[optB88-vdW//rev-vdW-DF2] elementary step Si2H6_ad → 2 SiH3_ad on Mo(110) with a Br precoverage of 3.6 × 10¹⁴ atoms/cm², slab area 1.12 × 10⁻¹⁴ cm² per cell (remark: the same calculation in rev-vdW-DF2 missed its lab check on clean surfaces' barriers; an adsorbed state may be short-lived; only an estimate, as no saddle converged; further bonds break past the saddle; the top lies below the separated reactants or products): reverse activation barrier from the separately adsorbed products = 1.90 eV
[r2SCAN+rVV10//rev-vdW-DF2] H2* → 2 H* on Cp-precovered Rh(111) (1.3 Cp/nm²), slab area 1.57 × 10⁻¹⁴ cm² per cell (remark: the same calculation in rev-vdW-DF2 missed its lab check on clean surfaces' barriers; the slab's lower magnetic state isn't used): reverse activation barrier from the separately adsorbed products = 0.68 eV, energy of the transition state relative to the gas-phase reactant = -0.59 eV
[rev-vdW-DF2] reaction H2* → 2 H* on Ru(0001) precovered with 1.9 dmbd per nm², 1.59 nm² cell, dmbd: 2,3-dimethylbutadiene (remark: this method missed its lab check on clean surfaces' barriers): reverse activation barrier from the separately adsorbed products = 0.78 eV, energy of the transition state relative to the gas-phase reactant = -0.47 eV